At the r2SCAN level, Si3N4 (P63/m) (β-Si3N4-type structure, in shear on (01-10) along [0001], other stresses relaxed) shows an interatomic distance of the most elongated Si-N neighbor pair at 0% applied shear strain of 1.729 Å, an interatomic distance of the most elongated Si-N neighbor pair at 1.4% applied shear strain of 1.729 Å, an interatomic distance of the most elongated Si-N neighbor pair at 3.5% applied shear strain of 1.730 Å, an interatomic distance of the most elongated Si-N neighbor pair at 7% applied shear strain of 1.734 Å, an interatomic distance of the most elongated Si-N neighbor pair at 10.5% applied shear strain of 1.741 Å and an interatomic distance of the most elongated Si-N neighbor pair at 14% applied shear strain of 1.752 Å.